Computed values

| formula | space group | case | method | remark | result | expt. |
|---|---|---|---|---|---|---|
| BaO4Ra(301) | Pnma | - | band alignment in G0W0 (on r2SCAN's bands) | about 0.5 eV more on a face of like energy | ionisation energy of the most stable surface (G₀W₀) 5.60 eV; EA (G0W0) 0.21 eV | - |
| NaLi2SF | I4/mcm | (100) surface | band alignment in G0W0 (on r2SCAN's bands) | - | ionisation energy of the most stable surface (G₀W₀) 5.79 eV; E_vac − E_CBM (G0W0, most stable face) -0.40 eV | - |
| Y2MgGeO6 | P21/c | (010) surface | G0W0 from r2SCAN, with the vacuum from r2SCAN | - | ionisation energy of the most stable surface (G₀W₀) 8.43 eV; E_vac − E_CBM (G0W0, most stable face) 0.92 eV | - |
| Ba2O7Ra2(010) | Cmmm | - | band alignment in G0W0 (on r2SCAN's bands) | from the mean of two faces 0.6 eV apart; about 0.5 eV less on a face of like energy; the crystal distorts in a learned potential | ionisation energy of the most stable surface (G₀W₀) 4.65 eV; EA (G0W0) 0.35 eV | - |
| BN(010) | Fmm2 | - | band alignment in G0W0 (on r2SCAN's bands) | - | ionisation energy of the most stable surface (G₀W₀) 7.08 eV; EA (G0W0) 1.50 eV | BN (cubic, F-43m): electron affinity = -0.3 eV |
| B3BrH12Na4(100) | I-42m | - | band alignment in G0W0 (on r2SCAN's bands) | - | ionisation energy of the most stable surface (G₀W₀) 9.06 eV; E_vac − E_CBM (G0W0, most stable face) -0.25 eV | - |
| GeS8Sn3(0001) | P-3m1 | - | band alignment in G0W0 (on r2SCAN's bands) | - | ionisation energy of the most stable surface (G₀W₀) 7.68 eV; EA (G0W0) 5.44 eV | - |
| HfLa6O12Pb(10-11) | R-3 | - | band alignment in G0W0 (on r2SCAN's bands) | about 0.7 eV more on a face of like energy | ionisation energy of the most stable surface (G₀W₀) 4.91 eV; EA (G0W0) 0.21 eV | - |
| ClGaHgS2(010) | Pmn2_1 | - | band alignment in G0W0 (on r2SCAN's bands) | - | ionisation energy of the most stable surface (G₀W₀) 8.03 eV; EA (G0W0) 5.48 eV | - |
| MgCO3 | R32 | (10-11) surface | band alignment in G0W0 (on r2SCAN's bands) | from the mean of two faces 0.4 eV apart | ionisation energy of the most stable surface (G₀W₀) 9.69 eV; E_vac − E_CBM (G0W0, most stable face) 0.59 eV | - |
| TlMgF3 | Fd-3m | (100) surface | band alignment in G0W0 (on r2SCAN's bands) | a learned potential puts a cut that couldn't be used 0.14 J/m² lower; the crystal distorts in a learned potential | ionisation energy of the most stable surface (G₀W₀) 8.91 eV; E_vac − E_CBM (G0W0, most stable face) 5.93 eV | - |
| O6PSbSr2(130) | Cmc2_1 | - | G0W0 from r2SCAN, with the vacuum from r2SCAN | - | ionisation energy of the most stable surface (G₀W₀) 6.50 eV; EA (G0W0) 1.46 eV | - |